Simulation summary

PET-OMAD-S (machine-learned potential) gives Mo8Cr [I4/mmm] (+2% biaxial strain in the (001) plane, other dimensions held) a strain energy E$_{s}$ of 21.20 meV atom⁻¹ and a direction-averaged in-plane stress σ$_{ip}$ (positive for tension) of 10.94 GPa.

r²SCAN gives B20 CoSi [P2$_{1}$3] (+2% uniaxial strain along [111], other dimensions held) a strain energy E$_{s}$ of 5.175 meV atom⁻¹ and a tension-positive uniaxial stress of 7.887 GPa.

GGA-PBEsol gives tetragonal Ba$_{6}$SiGeO$_{2}$ [I$\bar{4}$2m] (+1.5% uniaxial strain along [110]) a strain energy E$_{s}$ of 1.077 meV atom⁻¹ and a tension-positive uniaxial stress of 0.842 GPa.

PET-OMAD-S (machine-learned potential) gives tetragonal ordered Cs$_{0.5}$Na$_{0.5}$Br [P4/nmm] (-1.5% biaxial strain in the (001) plane) a strain energy E$_{s}$ of 1.744 meV atom⁻¹ and a direction-averaged in-plane stress σ$_{ip}$ (positive for tension) of -0.513 GPa.

PET-MAD-S 1.6 (machine-learned potential) predicts that Nb4GaC2 [R-3m] (+2% uniaxial strain along [11-20]) has a strain energy E$_{s}$ of 4.100 meV atom⁻¹ and a tension-positive uniaxial stress of 4.700 GPa.

MEAM (force field) gives monoclinic NiPt [P2/m] (+3% uniaxial strain along [001]) a strain energy E$_{s}$ of 7.006 meV atom⁻¹ and a tension-positive uniaxial stress of 5.640 GPa.

r²SCAN+D3(BJ) predicts that trigonal HfSnS$_{2}$Te$_{2}$ [P$\bar{3}$m1] (-2% biaxial strain in the (0001) plane) (remark: doubtful) has a strain energy E$_{s}$ of 8.784 meV atom⁻¹.

MACE-MPA-0 (machine-learned potential) predicts that L12 Fe3Pt [Pm-3m] (+1% biaxial strain in the (111) plane) has a strain energy E$_{s}$ of 2.478 meV atom⁻¹ and a direction-averaged in-plane stress σ$_{ip}$ (positive for tension) of 2.976 GPa.

GFN1-xTB (tight binding) predicts that trigonal SnGe$_{4}$Si$_{7}$ [P3m1] (+3% biaxial strain in the (0001) plane, other dimensions held) has a strain energy E$_{s}$ of 20.96 meV atom⁻¹ and a direction-averaged in-plane stress σ$_{ip}$ (positive for tension) of 4.319 GPa.

GGA-PBEsol predicts that hexagonal Hf$_{3}$IrPdIn$_{3}$ [P$\bar{6}$] (+2% biaxial strain in the (11-20) plane, other dimensions held) (remark: doubtful) has a strain energy E$_{s}$ of 13.31 meV atom⁻¹.

MACE-MPA-0 (machine-learned potential) gives monoclinic Sr$_{2}$Bi$_{2}$O$_{2}$Se$_{3}$ [C2/m] (-3% biaxial strain in the (001) plane) a strain energy E$_{s}$ of 13.93 meV atom⁻¹ and a direction-averaged in-plane stress σ$_{ip}$ (positive for tension) of -3.069 GPa.

CHGNet 0.3.0 (machine-learned potential) gives orthorhombic CoNiFeCu [Pmm2] (+3% biaxial strain in the (001) plane, other dimensions held) a strain energy E$_{s}$ of 16.95 meV atom⁻¹ and a direction-averaged in-plane stress σ$_{ip}$ (positive for tension) of 7.867 GPa.

PET-MAD-S 1.6 (machine-learned potential) predicts that LaY5As6 [C2/m] (+1% biaxial strain in the (010) plane) has a strain energy E$_{s}$ of 2.462 meV atom⁻¹ and a direction-averaged in-plane stress σ$_{ip}$ (positive for tension) of 1.485 GPa.

EAM (force field) gives tetragonal Ti$_{4}$FeAu$_{3}$ [P4/mmm] (+1.5% biaxial strain in the (110) plane, other dimensions held) a strain energy E$_{s}$ of 5.870 meV atom⁻¹ and a direction-averaged in-plane stress σ$_{ip}$ (positive for tension) of 3.556 GPa.

MACE-MPA-0 (machine-learned potential) gives monoclinic CuFeO$_{2}$ [C2/m] (-1.2% biaxial strain in the (001) plane) (remark: doubtful) a strain energy E$_{s}$ of 2.549 meV atom⁻¹ and a direction-averaged in-plane stress σ$_{ip}$ (positive for tension) of -2.953 GPa.

MACE-MPA-0 (machine-learned potential) gives tetragonal Cs$_{2}$InH$_{5}$ [P4/mmm] (+2% uniaxial strain along [110], other dimensions held) a strain energy E$_{s}$ of 0.619 meV atom⁻¹ and a tension-positive uniaxial stress of 0.424 GPa.